First-principles data

optB88-vdW run on GaZr4C2P (P-6m2, No. 187), Hf atom occupying a Zr lattice site (Hf_Zr) (site 2 of 2), 25% Hf finished: DOS within ~0.4 eV of E_F = 0.400 states/eV per atom
r²SCAN+rVV10 run on hafnium iridium boride Hf3Ir5B2 (P4/mbm, No. 127), Co atom occupying an Ir lattice site (Co_Ir) (4-fold site), 1 in 20 finished: DOS within ~0.4 eV of E_F = 0.284 states/eV per atom